NiRh₂S₂ (space group Ibam) | r2SCAN | formation energy -0.36 eV/atom
NaLi₂PaS₄ (space group P2/m) | r2SCAN | energy above hull 44 meV/atom | cohesive energy 4.45 eV/atom | density 4.02 g/cm³ | formation energy with spin-orbit coupling -1.659 eV/atom
Ac2NpPuN6 (space group P21/c) | r2SCAN | other spins edge below the valence band top 0.25 eV | other spins edge above the conduction band bottom 0.42 eV
C₁₅H₁₁ClO₂ (space group P2₁) | r2SCAN + spin-orbit coupling | valence spin splitting 0.00 meV | conduction spin splitting 0.00 meV
PtSnS₄ (space group P2/m) | r2SCAN+rVV10 | field gradient Vzz (Sn) -5.38 ×10²¹ V/m² | field gradient's asymmetry (Sn) 0.84
MgNiCoF6 (space group P-31c) | r2SCAN+U | electron density of states mass 27 m_e | effective density of conduction states at 300 K 3.5e+21 per cm³ | distance to the next conduction band of its spin 0.00 eV | distance to the conduction bottom of the other spin 0.17 eV | hole mass 25 m_e | hole density of states mass 22 m_e
Mg₂Ag₂Ga (space group C2/m) | r2SCAN | volume 18.1 Å³/atom
Y(CH3ON)2(HCO2)3 (space group C2) | r2SCAN | electrons per atom (filled shells, N 2p) 4.1 | band centre from the valence band top (filled shells, N 2p) -5.16 eV | electrons per atom (filled shells, H 1s) 0.7 | band centre from the valence band top (filled shells, H 1s) -5.97 eV | electrons per atom (filled shells, Y 4d) 1.1 | band centre from the valence band top (filled shells, Y 4d) -3.83 eV
MgMnS₂ (space group R3m) | r2SCAN | largest spin moment within a sphere 4.18 μB
MgNbTeO₆ (space group P3̄1c) | r2SCAN | field gradient Vzz (Mg) 0.30 ×10²¹ V/m² | field gradient's asymmetry (Mg) 0.00 | quadrupole coupling size (Mg) 1.43 MHz | highest NQR line (Mg) 0.428 MHz | field gradient Vzz (Nb) 7.91 ×10²¹ V/m² | field gradient's asymmetry (Nb) 0.00
USeI (space group Pmmn) | r2SCAN+rVV10 | hole mass (along b) 45 m_e
In3SBr7 (space group P3m1) | r2SCAN+rVV10 | quadrupole coupling size (S) 8.20 MHz | highest NQR line (S) 4.10 MHz
NdPS₄ (space group I4₁/acd) | HSE06 (remark: 4f levels left out) | calculated band gap 3.30 eV
Y₂Ni₄ZnSn₃ (space group P4̄m2) | r2SCAN | interband ε2 (3 eV) 9.4 | interband ε2 (5 eV) 7.5
La₃RhIn₃Ge₂ (space group P6̄2m) | r2SCAN | electrons per atom (filled shells, In 5s) 1.1 | band centre from the Fermi level (filled shells, In 5s) -5.98 eV | electrons per atom (filled shells, In 5p) 1.9 | band centre from the Fermi level (filled shells, In 5p) -2.92 eV | electrons per atom (filled shells, Ge 4s) 1.3 | band centre from the Fermi level (filled shells, Ge 4s) -8.53 eV
Ca₄CdSe₅ (space group R3̄m) | r2SCAN+rVV10 | field gradient Vzz (Cd) 1.02 ×10²¹ V/m² | field gradient's asymmetry (Cd) 0.00
BiPdCl6 (space group C2/m) | r2SCAN+rVV10 | electron mass (normal to the bc plane) 0.73 m_e | electron mass (along c) 0.92 m_e | electron mass (along b) 1.3 m_e
La2Zn3 (space group Cmcm) | r2SCAN | volume 24.4 Å³/atom
Sr₂Pd₄PtSn₃ (space group P4̄m2) | r2SCAN | volume 22.3 Å³/atom
Gd₂Cu(SO₄)₂(TeO₃)₂ (space group P1̄) | r2SCAN shifted to the HSE06 gap | onset of direct absorption at 1 per μm 4.68 eV | calculated onset above band gap 0.31 eV | onset of direct absorption at 10 per μm 6.50 eV | direct absorption at 589 nm 0.00 per μm | efficiency of an ideal solar cell 0.5 μm thick by direct absorption 0.0 %
Ni2RuIrAl4 (space group R-3m) | r2SCAN | formation energy -0.77 eV/atom
Nb₄SnGeB₂ (space group P6̄m2) | r2SCAN | shear modulus 77.1 GPa | Young's modulus 202 GPa | Poisson ratio 0.31 | density 7.74 g/cm³ | hydrostatic bulk modulus 174 GPa | universal anisotropy index 1.6
KNa₂AsS₄ (space group I4̄2m) | r2SCAN+rVV10 | hole mass (in the ab plane) 2.3 m_e | hole mass (along c) 1.7 m_e
NaLiNbBr₆ (space group P3̄1c) | r2SCAN+rVV10 | effective density of valence states at 300 K 4.7e+19 per cm³ | distance to the next valence band of its spin 0.01 eV | distance to the valence top of the other spin 1.76 eV